Simulation summary

Task: estimate the r²SCAN result for NaTl₃Nb₄O₉(PO₄)₂ [Ama2].
Answer: effective mass of electrons 1.60 m0

Task: estimate the r²SCAN result for Sc₂Pd₆B [R3̄m].
Answer: bare conduction-electron plasma energy E_p 3.08 eV, minimum unscreened plasma energy over polarizations 2.66 eV, energy of the lowest plasmon mode 9.73 eV, α_s (opaque sample) 45 %, daylight transmittance of a 10 nm film 13 % and width of the photon-energy range with hyperbolic dispersion 0.00 eV

Q: What does r²SCAN give for Ti₃Mo₂Zn [Cmmm]?
A: The Ti–Mo nearest-neighbor distance is 2.65 Å and the Ti–Zn nearest-neighbor distance is 2.75 Å.

Q: What does r²SCAN give for HfZr₃Pt₂ [P4mm]?
A: The imaginary dielectric function ε_2 (interband only) at 0.5 eV is 31, the imaginary dielectric function ε_2 (interband only) at 0.75 eV is 37, the imaginary dielectric function ε_2 (interband only) at 1 eV is 39, the imaginary dielectric function ε_2 (interband only) at 1.25 eV is 29, the imaginary dielectric function ε_2 (interband only) at 1.5 eV is 31 and the imaginary dielectric function ε_2 (interband only) at 2 eV is 30.